First-principles data

CaCoSi2 [P21/m, #11] by r2SCAN => product of λ and the phonons' mean square energy in r2SCAN 243 meV², logarithmic mean energy of the phonons that couple 25.9 meV
ZrOSe [P213, #198] by r2SCAN => volume 16.6 Å³ per atom
CaLu2O4 [Pnma, #62], temperature: 300, mass of: Ca, mass: 137.3 by Boltzmann equation in r2SCAN, with Ca's mass set to 137.3 => mean lattice thermal conductivity at 300 K by the Boltzmann equation in r2SCAN, with one element's mass changed 2.73 W/(m K), lattice thermal conductivity in its best direction at 300 K by the Boltzmann equation in r2SCAN, with one element's mass changed 4.37 W/(m K), lattice thermal conductivity in its worst direction at 300 K by the Boltzmann equation in r2SCAN, with one element's mass changed 1.91 W/(m K), ratio of the best direction's lattice thermal conductivity to the worst's at 300 K by the Boltzmann equation in r2SCAN, with one element's mass changed 2.29, mean lattice thermal conductivity with one isotope of each element at 300 K by the Boltzmann equation in r2SCAN, with one element's mass changed 2.74 W/(m K), mean width of the phonons, as a share of their frequency, at 300 K by the Boltzmann equation in r2SCAN, with one element's mass changed 3.75 %
PtGeS [Pca21, #29] by r2SCAN => shear modulus 86 GPa, Young's modulus 217 GPa